DFT results

Q: What does r²SCAN give for SrWN3 in P1 (remark: signs depend on the cell's orientation)?
A: The piezoelectric charge coefficient d31 is 2.6 pC/N, the piezoelectric charge coefficient d32 is -3.1 pC/N, the piezoelectric charge coefficient d33 is 8.3 pC/N, the piezoelectric charge coefficient d34 is -14.7 pC/N, the piezoelectric charge coefficient d35 is -11.1 pC/N and the piezoelectric charge coefficient d36 is 5.4 pC/N.

Task: estimate the r²SCAN result for Nb2Co2AlSb in I-42d (remark: signs depend on the cell's orientation).
Answer: piezoelectric charge coefficient d14 11.4 pC/N and piezoelectric charge coefficient d36 11.0 pC/N